## Co<sub>3</sub>Ni (P6<sub>3</sub>/mmc), pressure: 8 GPa
vdW-DF-cx results
density of states N(E) averaged over approximately E<sub>F</sub> ± 0.2 eV: 0.669 states/eV per atom
spin polarisation near the Fermi level: -51.34 %
maximum local spin moment: 1.561 μ_B